formula  system  method  remark  passivation reaction energy (negative if exothermic) exchanging atoms with F2 molecules and O2 molecules (Fermi level at mid-gap of monolayer WSe2) [eV]
O dangling bond (backed by two Al) with F in place of the O near the interface of amorphous Al2O3 on monolayer WSe2  1.5 Å from interface 1 on the amorphous Al2O3 side  HISS  one site in one model; not checked against measurements  -2.43